{"compound": "V_O–S complex near the a-HfO2/a-SiO2 interface", "system": "1.2 Å into the a-HfO2 from interface 1", "method": "DFT-HSE06", "remark": "one site in one model; a metastable level; the defect moves or rebonds away from this site; includes a wider rearrangement of the stack; an unsure charge correction; this method missed its lab check", "Fermi level above the amorphous HfO2 VBM at which charge states +5 and +4 have equal formation energy [eV]": 1.09, "Fermi level above the amorphous HfO2 VBM at which charge states +2 and +1 have equal formation energy [eV]": 2.54, "Fermi level above the amorphous HfO2 VBM at which charge states +1 and 0 have equal formation energy [eV]": 1.51}
{"compound": "interstitial Cl near the interface of amorphous HfO2 on amorphous InGaZn4O7", "system": "3.2 Å into the amorphous InGaZn4O7 from interface 2, bonded to 3 Hf + 1 In + 1 Zn at charge +3, bonded to 2 Zn at charge -1", "method": "DFT-HSE06", "remark": "one site in one model; the glass itself may hold the carrier; includes a wider rearrangement of the stack; involves a charge at which the stack's own anions bond to each other; not converged with the cell's size; its depth differs with its charge; this method missed its lab check", "Fermi level above the amorphous HfO2 VBM at which charge states +2 and +1 have equal formation energy [eV]": 0.87, "trap depth below the conduction band of amorphous HfO2, +2/+1 transition [eV]": 4.69}
{"compound": "O_i point defect near the interface of a-HfO2 on a-Al2O3", "system": "a-Al2O3, distance to interface 2 = 0.3 Å, q = 0: bonds to 2 Al + 1 Hf, q = -2: bonds to 2 Al + 1 Hf", "method": "HISS", "remark": "one site in one model; a metastable level in HSE06; the same calculation in HSE06 missed its lab check", "Fermi level above the amorphous HfO2 VBM at which charge states 0 and -1 have equal formation energy [eV]": 3.20}
{"compound": "V_As near the HfO2/GaAs(110) interface", "system": "interface 1 (HfO2 on the upper (110) face of GaAs), 3.1 Å into GaAs, bonded to 4 Ga", "method": "DFT-HSE06", "remark": "one site in one model; a metastable level; the defect moves or rebonds away from this site; this method missed its lab check", "Fermi level above the amorphous HfO2 VBM at which charge states 0 and -1 have equal formation energy [eV]": 3.83, "trap depth below the conduction band of amorphous HfO2, 0/-1 transition [eV]": 1.72}